First-principles data

Calculations on In5P4As (Imm2) with PBE (remark: without LO-TO splitting) yield a highest zone-center phonon frequency of 320 cm⁻¹.
With PBEsol, we obtain for the (001) surface of galena (PbS) (Fm-3m) (8.9 Å thick) a surface energy of 0.31 J/m².
Calculations on the (001) TaAl12 surface (Im-3) (3.8 Å thick) with PBEsol yield a work function of 4.29 eV.
Measurements on ZrS (NaCl type, Fm-3m) find a band gap of 0 eV (a metal, no gap). Calculations on WC-type ZrS with HSE06 yield a calculated band gap of 0.00 eV.